rev-vdW-DF2 gives NiCu5 (R-3m) a density of states within about 0.2 eV of the Fermi energy of 0.507 states/eV per atom.